Calculated properties

r2SCAN meta-GGA predicts that Ge3Si2C [P3m1] has a cell volume per atom of 18 Å3/atom.
DFT (PBEsol) predicts that NaAlTe2 [R-3m] has a K0 of 37 GPa.
DFT (PBEsol) predicts that TaNbCu3Al3 [P4mm] (remark: without LO-TO splitting) has a maximum zone-center phonon frequency (no LO-TO splitting) of 347 1/cm.
r2SCAN meta-GGA gives LuTi2Ga4 [I4/mmm] (under uniaxial strain of +1.2% in the [001] direction) a frequency of the lowest Γ-point optical mode (negative values denote imaginary frequencies) of 74.75 1/cm.
LDA (VWN) gives YZn2Ga2 [I4/mmm] (at 3 GPa) a density of states within about 0.2 eV of the Fermi energy of 0.248 states/eV per atom.
PET-OMAD-S (machine-learned potential) gives AgIn2Sn [Cm] (remark: without LO-TO splitting) a maximum zone-center phonon frequency (no LO-TO splitting) of 137 1/cm.
DFT (PBEsol) gives Ag3Cd [Pm-3m] (on the lattice of Ag3In) a computed Eg of 0.0 eV.
HSE06 hybrid DFT gives PdIn [Pm-3m] (+1.5% uniaxial strain along [111]) a computed Eg of 0.0 eV. Measurements on unstrained PdIn (B2, Pm-3m) find a band gap of 0 eV (a metal, no gap).
HSE06 hybrid DFT predicts that SrGe5Te6 [C2/m] has a computed Eg of 1.1 eV.
PET-OMat-S (machine-learned potential) gives Ca3La2 [R-3m] a frequency of the lowest Γ-point optical mode (negative values denote imaginary frequencies) of 31.65 1/cm.
DFT (PBEsol) predicts that Zr2PdAl3 [R-3m] (-1.5% uniaxial strain along [1-100]) has a density of states within about 0.2 eV of the Fermi energy of 0.998 states/eV per atom, a ΔE vs. the undeformed cell of 2.508 meV per atom and a tension-positive uniaxial stress of -3.185 GPa.
HSE06 hybrid DFT gives CuAg2SnTe4 [I-42m] an E_f of -0.2 eV/atom.
GAM gives In2AlGaTe4 [Cm] (remark: doubtful: it relaxed to a cell whose proportions differ from the given one's by over 8%) a CBM effective mass of 0.35 m_e.
BEEF-vdW predicts that PbCdSn2Se4 [P2/m] has a polycrystalline shear modulus in the Voigt-Reuss-Hill approximation of 22.36 GPa, a polycrystalline Young's modulus (Hill) of 57.79 GPa, a polycrystalline Poisson's ratio ν (Hill average) of 0.292, a vL (polycrystal) of 3.446 km/s, a transverse elastic wave velocity in the polycrystal of 1.868 km/s and a Debye temperature ΘD from the average sound velocity of 203.7 K.
HSE06+BSE gives anatase hafnium(IV) oxide (under uniaxial strain of +1% in the [001] direction) an Eb^exc of the direct-exciton ground state of 0.580 eV, an energy of the lowest optically active exciton of 5.825 eV and a 589 nm refractive index with excitonic contributions included of 2.071. In experiments on unstrained HfO2 (phase not stated), the refractive index is 1.95 (infrared).
r2SCAN meta-GGA predicts that Li2TiN2 [P-3m1] has a cell volume per atom of 9 Å3/atom.
DFT-LDA predicts that InNiSb [F-43m] has an E_f of -0.1 eV/atom.
r2SCAN meta-GGA gives NiSnSb [R-3m] an a-axis lattice constant of 4.524 angstrom, a unit-cell edge length c of 21.14 angstrom, a density ρ of 7.955 g/cc and an average nearest-neighbor distance of 2.670 angstrom.
r2SCAN meta-GGA predicts that zinc-blende ZnS [F-43m] has a one-third of the trace of the high-frequency dielectric tensor of 5.431, a directionally averaged long-wavelength refractive index of 2.330 and a double refraction (ne − no) of 0.000. As measured, ZnS (F-43m) has an electronic permittivity of 5.13 (cubic) and a refractive index of 2.36 (cubic, polycrystal, at 600 nm, CVD, hot isostatically pressed, multispectral grade). As measured, ZnS (wurtzite, P63mc) has a size of the birefringence of 0.004 (single crystal, at 1400 nm).
r2SCAN meta-GGA predicts that Ir5RhSi4 [C2/m] (biaxial ε∥ = +1.2%, (001) plane) has a longest center-to-vertex distance in the Ir coordination polyhedron of 2.962 angstrom and an εzz (z normal to the (001) plane) of -0.665 %.
PET-OMat-S (machine-learned potential) gives W3Te4 [P63/m] (+3% uniaxial strain along [1-100]) a cell volume per atom of 25 Å3/atom.
HSE03 gives YPd [Cmcm] (under uniaxial strain of -2.4% in the [010] direction) (remark: without LO-TO splitting) a maximum zone-center phonon frequency (no LO-TO splitting) of 176 1/cm.
WC gives MoCo3 [Pm-3m] a density of states within about 0.2 eV of the Fermi energy of 0.916 states/eV per atom, an average Fermi velocity of 2.323 10⁵ m/s, an electron spin polarization in an energy window around EF of -0.59 % and a maximum site-projected spin moment of 0.155 μ_B.
DFT (PBEsol) predicts that Al3AsSb2 [P3m1] (at p = 0.5 GPa) (remark: without LO-TO splitting) has a maximum zone-center phonon frequency (no LO-TO splitting) of 357 1/cm.